Calculated properties

Co9Si (space group R-3m)
functional: DFT-r2SCAN
formation energy: -0.09 eV/atom

LaCoC (space group P42/mmc)
functional: DFT-PBEsol
logarithmic mean energy of the phonons that couple: 15.3 meV
product of λ and the phonons' mean square energy: 296 meV²

MnSi2B2O8 (space group P-3c1)
functional: r2SCAN+U
calculated least direct gap: 5.64 eV

Ir2MnSn (space group I-4m2)
functional: DFT-r2SCAN
bulk modulus: 200 GPa

VCoB4 (space group R-3m)
functional: DFT-r2SCAN
volume: 7.6 Å³/atom

ThFe2As2 (space group I4/mmm)
functional: DFT-r2SCAN
volume: 18.2 Å³/atom

Hf2S5 (space group P21/m)
functional: r2SCAN+rVV10
volume: 21.4 Å³/atom

TiZnSn6 (space group Pbcm)
functional: DFT-r2SCAN
formation energy: -0.03 eV/atom

TaMo2O6 (space group P4_2nm)
functional: r2SCAN+U
calculated band gap: 0.94 eV

NaScTe2 (01-12) (space group P-3m1)
functional: r2SCAN+rVV10
ionization potential: 4.64 eV

GeTaSe4 (space group P2_1)
functional: r2SCAN+rVV10
calculated band gap: 0.14 eV

ZrNbS3 (space group P1)
functional: r2SCAN+rVV10
density: 4.89 g/cm³
cohesive energy: 6.05 eV/atom
states at Fermi level: 0.012 per eV per atom

Ba2CrNb4O9 (space group Pmmm)
functional: DFT-r2SCAN
magnetic moment: 0.00 μB/atom

Mn(SCN)2 (space group C2/m)
functional: r2SCAN+rVV10
density: 2.33 g/cm³
energy above competing phases: 268 meV/atom
cohesive energy: 5.03 eV/atom

Nb3C (space group C2/m)
functional: DFT-r2SCAN
formation energy: -0.40 eV/atom

Hf3O4H4 (space group P2_1/m)
functional: DFT-r2SCAN
density: 10.28 g/cm³
energy above competing phases: 15 meV/atom
cohesive energy: 5.84 eV/atom
states at Fermi level: 0.01 per eV per atom

Ga2SiTe5 (space group Imm2)
functional: r2SCAN+rVV10
formation energy: -0.24 eV/atom

Sc3NbC2O2 (space group P4/mmm)
functional: DFT-r2SCAN
bulk modulus: 214 GPa

NiTeO4 (space group P2_1/c), start: HSE06
functional: G0W0 from HSE06
band gap by G0W0 from HSE06: 3.33 eV
least direct gap within one spin by G0W0 from HSE06: 3.36 eV
splitting of the conduction edge between the spins by G0W0 from HSE06: 0.00 eV
splitting of the valence edge between the spins by G0W0 from HSE06: 0.00 eV

In3B4 (space group P-1)
functional: DFT-r2SCAN
formation energy: 0.04 eV/atom

Ca2Mn2As2PH (space group Cmcm)
functional: DFT-HSE06
calculated least direct gap: 2.23 eV

luzonite Ga3AlAs4
functional: DFT-r2SCAN
magnetic moment: 0.00 μB/atom

La2Co2S5 (space group R-3m)
functional: r2SCAN+rVV10
largest atomic moment: 2.26 μB
magnetisation: 0.00 T
lead of parallel spins over the best other order: -212 meV per magnetic atom

Ba2Si(BF4)2F6 (space group P1), (10-2) surface
functional: DFT-r2SCAN
surface energy: 0.35 J/m2

CrZn2 (space group P6_3/mmc)
functional: DFT-r2SCAN
largest atomic moment: 3.68 μB
magnetisation: 0.00 T
size of the spin polarisation at Fermi level: 0.00 %
lead of parallel spins over the best other order: -496.7 meV per magnetic atom

VTeF (space group Cmmm)
functional: r2SCAN+rVV10
magnetic moment: 0.00 μB/atom

Cr2GeTe3 (space group P-6m2)
functional: r2SCAN+rVV10
volume: 24.6 Å³/atom

K3MoN3 (space group Cmcm)
functional: DFT-r2SCAN
magnetic moment: 0.00 μB/atom

ZrV2O5 (space group C2/c)
functional: r2SCAN+U
density: 4.97 g/cm³
energy above competing phases: 76 meV/atom

Y2MoO5(O2) (space group P-1)
functional: r2SCAN+rVV10
formation energy: -2.78 eV/atom

Nb2Cr4C3 (space group P4/nmm)
functional: DFT-r2SCAN
largest atomic moment: 2.86 μB

Ag2HgGeTe4 (101) (space group I-42m)
functional: r2SCAN+D4
surface energy: 0.33 J/m2